- AlN, calcium-hydrogen pair (Ca<sub>Al</sub>–H<sub>i</sub>), charge -1, spin 1/2, about Cs symmetry, nucleus: N with 4 Al at 1.88 to 1.92 Å, 2.16 Å from the atom with the most spin: DD-PBE0 on HSE06 geometries (remark: this charge is never the stable one) ¹⁴N isotropic hyperfine coupling constant 9.83 MHz, dipolar hyperfine coupling T of ¹⁴N (A∥ = A<sub>iso</sub> + 2T) 2.75 MHz, ¹⁴N nuclear quadrupole coupling constant -0.15 MHz, net unpaired spin inside the atomic Voronoi polyhedron 0.048 electrons